Computed values

Ca2AgGa12 intermetallic in P4/nbm / r²SCAN / DOS at the Fermi level 0.22 per eV per atom
lanthanum nickel antimonide La2Ni8Sb in Amm2 / r²SCAN / DOS at the Fermi level 0.71 per eV per atom
iron gallium nitride Fe7GaN2 in Fm-3m / r²SCAN / DOS at the Fermi level 0.62 per eV per atom
cobalt palladium arsenide Co2Pd4As3 in Amm2 / r²SCAN / DOS at the Fermi level 0.32 per eV per atom
Hf2Pd3Pt3 intermetallic in Pmmm / r²SCAN / DOS at the Fermi level 0.092 per eV per atom
zirconium nickel boride ZrNiB4 in Cmmm / r²SCAN / DOS at the Fermi level 0.29 per eV per atom
HoTi2Ga4 in I4/mmm / r²SCAN / DOS at the Fermi level 0.51 per eV per atom
Mg4Pd5Zn intermetallic in P4/mmm / r²SCAN / DOS at the Fermi level 0.30 per eV per atom